Fe7O18Ti5 in P1 / HSE06, on the structure from r2SCAN+U / electronic dielectric constant 5.74
Zn2TiO4 in P4322 / r2SCANh / electronic dielectric constant 4.51 / frequency of the lowest-lying optic mode at the zone centre 90 1/cm / highest Γ-point phonon frequency including LO–TO splitting 740 1/cm
corundum-type Ga2O3 / r2SCANh / electronic dielectric constant 3.83 / frequency of the lowest-lying optic mode at the zone centre 162 1/cm / highest Γ-point phonon frequency including LO–TO splitting 721 1/cm; vs measured: electronic permittivity 3.69 (α, corundum)
Mg2O8Sn3 in P63mc / r2SCANh / electronic dielectric constant 3.38 / frequency of the lowest-lying optic mode at the zone centre 77 1/cm / highest Γ-point phonon frequency including LO–TO splitting 698 1/cm